First-principles data

We ran RPBE ΔSCF on r2SCAN+rVV10 geometries on a surface Ti atom (bonded to 5 N, and to Cl of the adsorbate; level with the adsorbate-free surface's top heavy atom; one of 4 alike) beside intact adsorbed GeCl4 on bare TiN(100) (coverage 0.86 per nm²) (remark: its lab check passed, but had no case like this; partly dissociated, with a bond stretched by over 18%; its calibration, in a metal, may not carry over) and found that its Ti 2p3/2 core-level binding energy (CLBE, Fermi-level reference, aligned to one measured peak) is 454.99 eV.

We ran PBEsol ΔSCF on r2SCAN+rVV10 geometries on a surface Ti atom (bonded to 5 O, and to O of the adsorbate; 1.6 Å below the adsorbate-free surface's top heavy atom) beside intact adsorbed acetylacetone (enol) on hydroxylated anatase TiO2(001) at a terminal OH coverage of 4.7 nm⁻² (0.78 nm⁻² coverage) (remark: the real surface's full reconstruction is left out; its calibration, in a metal, may not carry over; less sure, as electrons probably drifted into a level that the hole pulls down; less sure for a transition metal in a compound) and found that its binding energy Eb of the titanium 2p3/2 level with respect to the vacuum level of the surface without adsorbates (calibrated to one measured line) is 463.09 eV.